Calculated properties

r2SCAN+rVV10 run on Si0.5Ge0.5(100)-(2×1), with one Cl on each dimer atom, etch step H(g) → H (on its neighbour Si), with the surface's Si-Si parted (the first reaction of H• near the Si-Si back bond of (*GeCl)(*Si)2SiCl), near the site: one Si atom starts bonded to Si at 2.36, Si at 2.36, Si at 2.39, Ge at 2.41 Å, 1.22 nm² cell (remark: this method missed its lab check on barriers; another bond may react more easily; one random arrangement of the alloy; semilocal DFT tends to lower or remove radicals' barriers; the saddle may be that of another motion) finished: E(TS) − E(adsorbed state) = 0.01 eV, E_TS relative to the separated reactants = -0.06 eV, reverse barrier = 0.98 eV, effective barrier, defined as the largest rise from any state to a later state = 0.01 eV
HSE06-D3(BJ)//r2SCAN+rVV10 with a ωB97M-V cluster correction run on α-cristobalite SiO2(101) with 4.9 NH2 per nm², etch step (*O)3SiF + HF(g) + H2O(g) → (*O)2SiF2 + *OH + H2O(g) (HF breaking the Si-O back bond, with H2O as the proton's relay), 1.63 nm² cell (remark: r2SCAN+rVV10 missed its lab check on barriers; a proton is already shared or passed in the adsorbed state; other bonds change too; the surface is metastable, as it has a lower form) finished: E_act (adsorbed reactants → TS) = 1.31 eV
HSE06-D3(BJ)//r2SCAN+rVV10 run on β-Si3N4(0001) with 6.0 NH2 and 6.0 NH per nm², etch step (*N)2(*NH)Si(NH2) + HF(g) + HF(g) → (*N)2(*NH)SiF + HF(g) + NH3(g) (HF replacing NH2, with a second HF as the proton's relay), 1.50 nm² cell (remark: r2SCAN+rVV10 missed its lab check on barriers; a higher saddle may lie on the way; the saddle covers only a later part of the step) finished: E(TS) − E(adsorbed state) = 1.21 eV
r2SCAN+rVV10 run on Ge(111), with one H on each top Ge atom, etch step F2(g) → F (on a further Ge) + F (on a further Ge), with the surface's Ge-H parted, and Ge-H and H-F formed (the first reaction of F2 near the Ge-Ge back bond of (*Ge)GeF3; once the site has reacted with 2 HF), 1.25 nm² cell (remark: this method missed its lab check on barriers; another bond may react more easily; no saddle was found; the barrier from the intact adsorbed state is unknown) finished: energy barrier measured from the path's initial state = 0.00 eV
RPBE//r2SCAN+rVV10 run on bare Si(100)-p(2×2) with buckled dimers, reaction SiMe3(NHSiMe3) → SiMe3* + NHSiMe3* (dissociative adsorption), computational cell spanning 1.18 nm^2 (remark: r2SCAN+rVV10 missed its lab check on barriers) finished: E_act (adsorbed reactants → TS) = 0.26 eV, energy of the transition state with respect to the infinitely separated reactants = 0.97 eV, reverse barrier = 1.98 eV, overall reaction barrier, taken as the largest uphill energy difference from any earlier to any later state = 0.97 eV
ωB97M-V//r2SCAN+rVV10 run on AlN(0001) with adsorbed H, reaction Ga(C2H5)3(g) + H* → Ga(C2H5)2* + C2H6(g) (exchange with a surface group; the molecule's C atom bonds to the surface group's H atom, and the rest of the molecule stays on the surface) at a surface Al atom, fractional H surface coverage 0.75, slab supercell with 1.00 nm² surface area per side (remark: not checked against measurements; a higher saddle may lie on the way; a lower path may exist; the saddle covers only a later part of the step) finished: forward barrier from an intermediate state = 2.47 eV, TS energy vs. separated reactants = -0.58 eV
RPBE//r2SCAN+rVV10 run on hydroxylated rutile SnO2(110) with 4.7 on-top OH and 4.7 bridging OH per square nanometre, reaction O-H* + O-Sn(OMe)3* → (O)2Sn(OMe)2* + MeOH (later ligand exchange; following O-H* + Sn(OMe)4 → O-Sn(OMe)3* + MeOH; the grafted Sn is bonded to one O and one OH of the surface), 1.29 nm² simulation cell (remark: r2SCAN+rVV10 missed its lab check on barriers; a lower path may exist; sensitive to the slab's thickness; the starting surface has a lower form) finished: forward activation energy = 0.56 eV, reverse activation barrier measured from the adsorbed final state = 0.28 eV, overall kinetic barrier for reaction and desorption (largest cumulative climb between any state and a later one) = 0.56 eV
HSE06-D3(BJ)//r2SCAN+rVV10 run on otherwise uncovered (110) surface of InAs, reaction C2H5* + H* → C2H6(g) (recombinative desorption) at two bonded surface atoms (In-C2H5 and As-H), 1.57 nm² simulation cell (remark: r2SCAN+rVV10 missed its lab check on barriers) finished: forward activation energy = 1.51 eV, reverse activation barrier measured from the adsorbed final state = 2.25 eV
RPBE//r2SCAN+rVV10 run on pristine InP(110) surface, etch step (*F)(*P)(*PF)2InF2 → the surface without it + InF3(g) (InF3 leaving; once the site has reacted with 3 F2), in-plane supercell area: 1.47 nm2 (remark: not checked against measurements; a lower path may exist; it's only for a move to another site; the saddle may be that of another motion) finished: barrier height = 0.65 eV, E_a,rev (from an intermediate) = 0.70 eV
r2SCAN+rVV10 run on α-Al2O3(0001) hydroxylated to 15.3 bridging OH/nm², reaction O-H* + O-Zn(OH)* → (O)2Zn* + H2O (condensation; following O-H* + ZnMe2 → O-ZnMe* + CH4 and then O-ZnMe* + H2O → O-Zn(OH)* + CH4; the grafted Zn is bonded to one O and two OH of the surface), computational cell spanning 1.37 nm^2 (remark: not checked against measurements) finished: activation energy E_a = 1.08 eV, E(TS) − E(adsorbed products) = 0.13 eV
ωB97M-V//r2SCAN+rVV10 run on hydroxylated m-HfO2(-111) (2.3 terminal OH nm⁻², 2.3 bridging OH nm⁻²), reaction O-H* + Hf(MeCp)2Me(OMe) → O-Hf(MeCp)2Me* + MeOH (first ligand exchange), 1.31 nm² simulation cell (remark: r2SCAN+rVV10 missed its lab check on barriers; a lower path may exist) finished: highest minimum-to-saddle barrier = 0.65 eV
HSE06-D3(BJ)//r2SCAN+rVV10 run on otherwise H-covered 3C-SiC(001)-2×1, reaction H2(g) + Cl* → H* + HCl(g) (exchange with a surface group; the two bonds swap partners) at a surface Si atom, co-adsorbed H on an adjacent Si, slab supercell with 1.52 nm² surface area per side (remark: not checked against measurements) finished: barrier height referenced to the adsorbed state = 2.09 eV, TS energy vs. separated reactants = 2.04 eV, reverse activation barrier measured from the adsorbed final state = 1.41 eV